Computed values

Calculations on a sheet of PbO [P63mc] (4 layers) with r²SCAN yield an electron effective mass m* of 0.59 m₀. With r²SCAN, we obtain for monoclinic Ir2Y5LaO14 [C2/m] an atomic volume of 13.0 Å3/atom. With GW (G₀W₀@PBE), we obtain for a Ga_Sc× center in rhombohedral ordered Sc0.5Ga0.5N [R-3m] (28 atoms/cell) a calculated maximum gap around the Fermi energy of 2.807 eV and a calculated highest occupied to lowest unoccupied eigenvalue gap of 2.807 eV. Calculations on Nb substituting for As in TaAs [I41md] (1 in 18) with PET-OMat-S (machine-learned potential) yield a substitution energy E_sub of 3.74 eV. With HSE, we obtain for Ir6Zn3Al2Ga [Cmmm] a calculated energy gap of 0.00 eV. With r²SCAN, we obtain for a (100)-oriented monoclinic MoTa2 surface [C2/m] (8.0 Å thick film) a mean nearest-neighbour (NN) spacing of 2.648 angstrom, a film thickness measured between the outermost atomic centers of 6.453 angstrom and a minimum nearest-neighbour distance of 2.506 angstrom. Calculations on Ti2FePtSb2 [I-42d] with r²SCAN+rVV10 (remark: doubtful) yield a directional harmonic mean hole mass ⟨1/mh*⟩⁻¹ of 0.658 m₀. Calculations on a (11-20)-oriented rhombohedral ordered InP0.75As0.25 surface [R3m] (8.4 Å thick film) with HSE yield a calculated lowest direct bandgap of 1.824 eV. With PET-OMAD-S (machine-learned potential), we obtain for Cu2In3Ga3P4S4 [I222] a vt (polycrystal) of 2.635 km/s and a θD from elastic constants of 317.9 K. With PBEsol+DMFT, we obtain for Sr2CrNbO6 [C2/m] (remark: not the ground state) a largest local d moment surviving at long times in the paramagnet of 2.873 μ_B and a max. instantaneous d moment of 3.035 μ_B. With HSE, we obtain for a Bi_Zn center in orthorhombic silver tetraiodozincate [Pmn2_1] (1 out of 4) (remark: doubtful: it includes the strain energy of another functional's geometry) a substitution energy E_sub of 2.15 eV. With r²SCAN, we obtain for orthorhombic SnZnPd2La2 [Pmc2_1] a calculated density of 8.073 g/cm³, a mean nearest-neighbour (NN) spacing of 2.804 angstrom, a length of lattice vector a of 4.621 angstrom, a b of 8.060 angstrom, a c lattice constant of 7.453 angstrom and a mean interatomic distance between zinc and its 4 nearest neighbouring atoms of 2.768 angstrom.